Computed values

Task: estimate the r²SCAN result for Ti₂Pd [Cmcm, #63].
Answer: average Ti Bader charge 0.62 e and average Pd Bader charge -1.24 e

Task: estimate the r2SCAN+rVV10 result for Cs₂BaPbBr₆ [P2₁/c, #14].
Answer: average Cs Bader charge 0.85 e, average Ba Bader charge 1.55 e, average Pb Bader charge 1.22 e and average Br Bader charge -0.75 e

Task: estimate the r2SCAN+rVV10 result for Co(BC₄N₄)₂·2H₂O [C2, #5].
Answer: average Co Bader charge 1.51 e, average B Bader charge 2.13 e, average C Bader charge 0.61 e, average O Bader charge -1.27 e, average N Bader charge -1.34 e and average H Bader charge 0.65 e

Q: What does r²SCAN give for PdPt3Si2 [Pmc21]?
A: The average Pd Bader charge is -0.09 e, the average Pt Bader charge is -0.91 e and the average Si Bader charge is 1.41 e.

Q: What does r²SCAN give for SrAu₅Si₂Bi [P4/mmm, #123]?
A: The average Sr Bader charge is 1.53 e, the average Au Bader charge is -0.88 e, the average Si Bader charge is 1.08 e and the average Bi Bader charge is 0.70 e.

Q: What does r²SCAN give for Ca₄PNSe [Cmcm, #63]?
A: The average Ca Bader charge is 1.43 e, the average P Bader charge is -2.13 e, the average N Bader charge is -2.01 e and the average Se Bader charge is -1.58 e.

Q: What does r²SCAN give for DyAl₃(BO₃)₄ (dysprosium aluminoborate) [R32, #155]?
A: The average Dy Bader charge is 2.28 e, the average Al Bader charge is 2.61 e, the average B Bader charge is 2.43 e and the average O Bader charge is -1.65 e.

Task: estimate the r²SCAN result for Zr₆AlO [R3̄, #148].
Answer: average Zr Bader charge 0.44 e, average Al Bader charge -1.13 e and average O Bader charge -1.54 e

Task: estimate the r²SCAN result for ZrCoAl [P6̄2m, #189].
Answer: average Zr Bader charge 1.41 e, average Co Bader charge -2.27 e and average Al Bader charge 0.87 e

Q: What does r²SCAN give for Lu2Ni3B6 [Cmmm]?
A: The average Lu Bader charge is 1.79 e, the average Ni Bader charge is -0.15 e and the average B Bader charge is -0.52 e.

Q: What does r²SCAN give for Zr₂Ti₄Zn₃N₃ [C2/c, #15]?
A: The average Zr Bader charge is 1.50 e, the average Ti Bader charge is 1.42 e, the average Zn Bader charge is -1.00 e and the average N Bader charge is -1.90 e.

Task: estimate the r²SCAN result for Li₂HP₃O₉ [P1, #1].
Answer: average Li Bader charge 0.92 e, average H Bader charge 0.68 e, average P Bader charge 3.87 e and average O Bader charge -1.57 e